Mo3Cu (Cmmm) (on the lattice of V3Cu) was studied in r²SCAN, where its DOS near EF (about ±0.2 eV) equals 0.495 states/eV per atom and its average Fermi velocity equals 7.518 10⁵ m/s.

Within vdW-DF-C09, CaLuNi2As2 (P-3m1) is found to have a DOS near EF (about ±0.2 eV) of 0.497 states/eV per atom.

AuCu3-type YTl3 (Pm-3m) was studied in SCAN, where its DOS near EF (about ±0.2 eV) equals 0.503 states/eV per atom and its average Fermi velocity equals 6.956 10⁵ m/s.

Within WC, V2Os (P-3m1) is found to have a DOS near EF (about ±0.2 eV) of 0.585 states/eV per atom.